Computed values

PBE0-D3(BJ)//ωB97X-D3(BJ) predicts that the dissociation of SnOBr into SnO and Br in the gas phase (remark: not checked against measurements) has a bond strength (BDE, 0 K) of 1.60 eV.